DFT results

Q: What does vdW-DF2 give for a two-dimensional structure of 2H-tungsten telluride (3 layers)?
A: The electron effective mass is 0.33 m0.

Task: estimate the mBJ result for Cs4Ga3BSe12 (space group P1).
Answer: electron effective mass 1.55 m0